When Cd2SnSe4 (space group I-42m) is calculated with HSE06 hybrid DFT, the unit-cell parameter a is 6.146 Å and the c lattice constant is 11.28 Å.
When the point defect Pd(Ni) in Au3 Co1 Ni2 Sn6 (space group C2/m, No. 12) (25% Pd) is calculated with DFT-LDA, the density of states N(E) averaged over approximately EF ± 0.4 eV is 0.507 states/eV per atom.
When C2 Hf4 Se1 Sn1 (11-20) (space group P-6m2, No. 187) (5.0 Å film) is calculated with DFT (PBEsol), the electron work function is 3.64 eV.
When K substituting for La (next to 1 Ca, 3 La and 12 Pt) in CaLa3Pt8 (space group Cm) (1 in 9) is calculated with DFT (PBEsol), the substitution energy is 2.35 eV.
We ran DFT (PBEsol) on Co4 Ir1 Ni3 (space group P3m1, No. 156) and found that its lowest ω_opt(Γ) (< 0 if imaginary) is 51.49 1/cm.
When Ga1 In2 N5 Sc2 (space group Immm, No. 71) is calculated with HSE06 hybrid DFT, the calculated E_gap is 2.05 eV.
When Nb1 Ti1 Zn2 (space group P4/mmm, No. 123) is calculated with r2SCAN meta-GGA, the unit-cell parameter a is 3.980 Å and the c lattice constant is 3.905 Å.
We ran SG4 on Ga2 La1 Ni2 Sc1 (11-20) (space group P-3m1, No. 164) (8.5 Å film) and found that its density of states N(E) averaged over approximately EF ± 0.2 eV is 0.973 states/eV per atom.
We ran r2SCAN meta-GGA on the point defect Y(La) (site 2 of 2) in Ga1 La5 Te8 (space group I-4, No. 82) (1 in 10) and found that its substitution energy is 0.75 eV.
When Hg2 Mg1 Se3 (space group Imm2, No. 44) is calculated with DFT (PBEsol), the enthalpy of formation is -0.53 eV/atom.
When the point defect Al(S) in hexagonal gallium(II) sulfide (1 in 16) is calculated with r2SCAN+rVV10, the substitution energy is 4.33 eV.
When Hg4 S1 Se6 Te1 Zn4 (space group Pm, No. 6) is calculated with HISS, the hole effective mass (harmonic mean over directions) is 0.246 m0 and the ΔH_mix relative to Zn2Hg2SSe3 (R3m) and Zn2Hg2TeSe3 (R3m) is 1.149 meV per atom.
When Cu2 Mg1 Zn4 (0001) (space group R-3m, No. 166) (18.5 Å film) is calculated with HSE06 hybrid DFT, the electron work function is 3.76 eV.
We ran HSEsol on the point defect V(Ni)⁰ in Fe1 Ni1 O6 Sr2 (space group Fm-3m, No. 225) (40-atom cell) and found that its total spin magnetic moment of the cell is 17.33 μ_B and its largest single-site spin moment (m_max) is 3.277 μ_B.
We ran HSE06 hybrid DFT on Pb substituting for In in BaMgAg2In2 (space group P-3m1) (12.5% Pb) and found that its density of states N(E) averaged over approximately EF ± 0.4 eV is 0.431 states/eV per atom.
We ran DFT (PBEsol) on Ga6 Sr1 (101) (space group P4/nbm, No. 125) (11.9 Å film) (remark: doubtful: the cells may differ in a second way, such as a distortion that only some of them made, so their differences needn't come from the stated change) and found that its electron work function is 3.60 eV.
We ran HSE06 hybrid DFT on the point defect Cd(Bi) in Bi2 O10 Se3 (space group C2/c, No. 15) (1 in 4) and found that its calculated largest gap near EF is 3.395 eV, its calculated energy of the lowest unoccupied state relative to the highest occupied state is 1.499 eV, its total spin magnetic moment of the cell is 1 μ_B and its largest single-site spin moment (m_max) is 0.250 μ_B.
When a (100) film of Ba3Al2GeSi (about 11 Å thick (on the ordered crystal's own axes), with Cd for the outermost Al) is calculated with vdW-DF2, the calculated E_gap is 0.00 eV.
We ran r2SCAN meta-GGA on the point defect W(Zr) in zirconium monosulfide (space group P4/nmm, No. 129) (25% W) (remark: doubtful: the average over energy may be far from the value at the Fermi level itself, and can even change the other way) and found that its density of states N(E) averaged over approximately EF ± 0.4 eV is 0.580 states/eV per atom.
When C2 N2 Ta1 Zr3 (11-20) (space group R-3m, No. 166) (8.0 Å film) is calculated with DFT (PBEsol), the density of states N(E) averaged over approximately EF ± 0.2 eV is 0.376 states/eV per atom.
When the point defect Zr(Hf)⁰ in Co6 Hf2 Si6 Zr1 (space group C2/m, No. 12) (30-atom cell, from the pure elements) is calculated with r2SCAN meta-GGA, the defect formation enthalpy ΔHf is -0.29 eV.
When the point defect N(O) (next to 1 Hf, 2 La and 1 Sr) in Hf1 La2 O6 Sr1 (space group R3, No. 146) (1 in 18) is calculated with r2SCAN+D3(BJ)-ATM, the total spin magnetic moment of the cell is 1 μ_B and the largest single-site spin moment (m_max) is 0.723 μ_B.
When Rh5 V4 (space group I4/mmm, No. 139) is calculated with DFT-LDA (remark: doubtful: it includes the strain energy of another functional's geometry), the enthalpy of formation is -0.32 eV/atom.
We ran DFT-LDA on Fe3Si (space group Fm-3m) and found that its density of states N(E) averaged over approximately EF ± 0.4 eV is 1.038 states/eV per atom, its degree of spin polarisation around EF is 26.80 % and its largest single-site spin moment (m_max) is 2.338 μ_B. Experimentally, it has an ordered moment of 2.3 μB (DO3, for Fe, B site, neutron diffraction).
We ran HSE06 hybrid DFT on the point defect Ga(i)⁰ in Ga5 In1 Sr5 (space group P-6m2, No. 187) (33-atom cell) and found that its density of states N(E) averaged over approximately EF ± 0.4 eV is 0.368 states/eV per atom.
We ran r2SCAN meta-GGA on P substituting for V (site 1 of 3) in V5S8 (space group C2/m) (5% P) and found that its density of states N(E) averaged over approximately EF ± 0.4 eV is 0.373 states/eV per atom, its degree of spin polarisation around EF is 82.95 %, its total spin magnetic moment of the cell is 34 μ_B and its largest single-site spin moment (m_max) is 1.967 μ_B.
When the (110) surface of MgMnRhPt (space group F-43m) (4.3 Å film) is calculated with PBEsol+SOC, the γ_surf is 1.70 J/m2.
When Ag2 Ga2 O1 S3 (space group C2, No. 5) is calculated with r2SCAN meta-GGA, the enthalpy of formation is -0.79 eV/atom.
We ran vdW-DF-cx on Al2 Hf3 Nb1 (space group P-3m1, No. 164) and found that its density of states N(E) averaged over approximately EF ± 0.2 eV is 0.890 states/eV per atom.
We ran HSE06 hybrid DFT on Al4 C6 Hf1 Zr2 (0001) (space group R-3m, No. 166) (16.3 Å film) (remark: doubtful: it includes the strain energy of another functional's geometry) and found that its γ_surf is 1.15 J/m2.
We ran HSE06 hybrid DFT on the point defect V(Pt)⁰ (6-fold site) in Mn1 O6 Pt3 (space group Cmmm, No. 65) (30-atom cell) (remark: not the ground state; doubtful: the result may have an error that comes from the set-up or the analysis) and found that its largest single-site spin moment (m_max) is 3.869 μ_B.
When C3 Hf1 Nb2 (10-10) (space group P-3m1, No. 164) (5.5 Å film) is calculated with MS-PBEl, the density of states N(E) averaged over approximately EF ± 0.2 eV is 0.604 states/eV per atom.